MgHfNiPt (space group F-43m)
functional: r²SCAN
unscreened plasma energy of free electrons: 4.09 eV
least unscreened plasma energy over polarisations: 3.98 eV
lowest plasmon: 14.08 eV
plasmonic quality −ε1/ε2 at 633 nm: 0.22
sunlight absorbed by an opaque piece: 39 %
daylight through a 10 nm film: 44 %

AgSeO₄ (space group C2/c)
functional: r²SCAN
site moments (Ag): 0.49 μB

SrAg₂Ga (space group Pnma)
functional: r²SCAN
field gradient Vzz (Sr): 4.22 ×10²¹ V/m²
field gradient's asymmetry (Sr): 0.62
quadrupole coupling size (Sr): 31.1 MHz
highest NQR line (Sr): 5.02 MHz
field gradient Vzz (Ag): -10.4 ×10²¹ V/m²
field gradient's asymmetry (Ag): 0.86

Hf₃Ni (space group Cmcm)
functional: r²SCAN
calculated band gap with spin-orbit coupling: 0.00 eV

Lu₂Nb₂O₇ (space group Fd3̄m)
functional: r²SCAN
volume: 12.1 Å³/atom

TiFeIrGa (space group F4̄3m)
functional: r²SCAN
electron density of states mass: 7.6 m_e
effective density of conduction states at 300 K: 5.3e+20 per cm³
distance to the next conduction band of its spin: 0.00 eV
hole mass: 0.29 m_e
hole density of states mass: 0.56 m_e
effective density of valence states at 300 K: 1e+19 per cm³

GdAgTl (space group P6̄m2)
functional: r²SCAN
net magnetic moment: 2.51 μB/atom

SrPuO₂(TeO₃)₂ (space group C2/m)
functional: r2SCAN+rVV10
site moments (Pu): 1.67 μB